First-principles data

According to PBEsol at r²SCAN's lattice, a pair made of a substitutional Pt impurity and the F interstitial in diamond cubic elemental silicon (charge state 0, C1 symmetry, close to Cs) has a d_min(F–Si) at the defect (64-atom host supercell, 1 k-point) of 1.736 angstrom.